transition-state theory on r²SCAN+rVV10 predicts that the etch step (*Ge)2(*GeF)GeF → (*Ge)2GeF2 + *Ge (F moving from its neighbour; once the site has reacted with 1 F2) on bare Ge(100), with buckled dimers (p(2×2)) (1.28 nm² cell) (remark: this method missed its lab check on barriers) has a log10 k for crossing the barrier at 25 °C (k in s⁻¹) of -10.8, a log10 k for crossing the barrier at 250 °C (k in s⁻¹) of -0.6 and a log10 k for crossing the barrier at 600 °C (k in s⁻¹) of 4.8.
transition-state theory on rev-vdW-DF2//r²SCAN+rVV10 gives the reaction N-Hf(NMe2)3* + NH3 + NH3 → N-Hf(NH2)(NMe2)2* + HNMe2 + NH3 (co-reactant's ligand exchange; following N-H* + Hf(NMe2)4 → N-Hf(NMe2)3* + HNMe2; the grafted Hf is bonded to one NH and one NH2 of the surface) on β-Si3N4(0001) with mixed NH2 (6.0 per nm²) and NH (6.0 per nm²) termination (lateral cell area of 1.50 nm²) (remark: r2SCAN+rVV10 missed its lab check on barriers; the products lie above the transition state) a log10 of the surface reaction rate constant in s⁻¹, starting from the adsorbed state, at 100 °C of 0.0, a log10 of the surface reaction rate constant in s⁻¹, starting from the adsorbed state, at 200 °C of 2.4, a log10 of the surface reaction rate constant in s⁻¹, starting from the adsorbed state, at 300 °C of 4.0 and a log10 of the surface reaction rate constant in s⁻¹, starting from the adsorbed state, at 400 °C of 5.1.
transition-state theory on RPBE//r²SCAN+rVV10 predicts that the reaction PH* → P* + H* (decomposition of an adsorbed fragment; the group's H moves to a surface Ge atom that is bonded to its site) bridging neighbouring atoms of two dimers in one row (Si and Si) on otherwise clean Si0.5Ge0.5(001)-2×1, strained to the lattice of Si (−2.0%) (2.36 nm² cell) (remark: r2SCAN+rVV10 missed its lab check on barriers; one random arrangement of the alloy; the reference surface relaxed to a lower form) has a log10 k (k in s⁻¹) at 400 °C of 4.1, a log10 k (k in s⁻¹) at 600 °C of 6.1, a log10 k (k in s⁻¹) at 800 °C of 7.4 and a log10 k (k in s⁻¹) at 1000 °C of 8.3.
transition-state theory on HSE06-D3(BJ)//r²SCAN+rVV10 predicts that the reaction O-H* + HfCp2Me2 → O-Hf(C5H5)2Me* + CH4 (first ligand exchange) on hydroxylated monoclinic HfO2(-111) with 2.3 terminal and 2.3 bridging OH/nm² (lateral cell area of 1.31 nm²) (remark: r2SCAN+rVV10 missed its lab check on barriers) has a log10 of the surface reaction rate constant in s⁻¹, starting from the adsorbed state, at 100 °C of 8.8, a log10 of the surface reaction rate constant in s⁻¹, starting from the adsorbed state, at 200 °C of 9.6, a log10 of the surface reaction rate constant in s⁻¹, starting from the adsorbed state, at 300 °C of 10.2 and a log10 of the surface reaction rate constant in s⁻¹, starting from the adsorbed state, at 400 °C of 10.6.